MACE-MPA-0+D3(BJ) (machine-learned potential) run on B3 AlSb, (110) face, 19.5 Å thick layer finished: surface energy = 0.74 J/m2
LDA run on TaGeSi (Fdd2), (010) surface, 8.7 Å film finished: mean distance to the nearest neighbour = 2.571 Å, distance between the film's outermost nuclei = 6.992 Å, shortest distance between two atoms = 2.499 Å
PBE+D3(BJ) run on MoSSe (P-3m1, #164), Sb substitutional on Se, substitution level 1/8 finished: lattice constant a = 3.222 Å, mean distance from the doped site to its 3 nearest neighbours = 2.761 Å, change in volume per atom = 0.675 %
MACE-MPA-0+D3(BJ) (machine-learned potential) run on CdZn5S3Se3 (P3m1, #156) finished: shear modulus (Hill average) = 24.64 GPa, Young's modulus (Hill average) = 65.78 GPa, elastic constant C11 = 99.41 GPa, elastic constant C12 = 52.33 GPa, elastic constant C13 = 42.28 GPa, elastic constant C33 = 127.0 GPa
PBEsol run on full-Heusler CrCo2Si, (110) face, 5.9 Å thick layer finished: mean distance to the nearest neighbour = 2.342 Å, distance between the film's outermost nuclei = 4.149 Å, shortest distance between two atoms = 2.269 Å
r2SCAN run on Sr3Fe2O5 (Immm, #71), (010) face, 3.8 Å thick layer finished: largest spin moment on one atom = 3.104 μB
PBEsol run on Ta2AsP (Imm2, #44) finished: formation energy = -0.80 eV/atom
PBE run on Cd2STe (P3m1, #156) (remark: doubtful) finished: shear modulus (Hill average) = 13.46 GPa, Young's modulus (Hill average) = 36.52 GPa, elastic constant C11 = 60.36 GPa, elastic constant C12 = 35.59 GPa, elastic constant C13 = 29.11 GPa, elastic constant C33 = 73.05 GPa
PW91 run on Ta2O5 (Cmmm), (100) surface, 7.7 Å film finished: electron affinity = 4.22 eV; vs experiment: Ta2O5 (phase not stated): electron affinity = 3.3 eV
PBE+D3(BJ) run on WMoS2Te2 (P3m1, #156), neutral vacant Mo site, 24-atom supercell finished: mean outward shift of the defect site's first shell of neighbours = -0.065 Å, largest shift of a host atom = 0.151 Å
AM05 run on NaC (I41/acd, #142), (110) face, 4.7 Å thick layer finished: ionization energy = 4.34 eV
PBEsol run on CuO (P42/mmc, #131), (101) face, 5.1 Å thick layer finished: density of states within about 0.2 eV of the Fermi level = 0.654 states/eV per atom